the gas-phase dissociative ionization e⁻ + RuH(PF3) → Ru(PF3) + H⁺ + 2 e⁻ by PBE0-D3(BJ)//ωB97X-D3(BJ) (remark: not checked against measurements) -> thermochemical threshold at 0 K 16.37 eV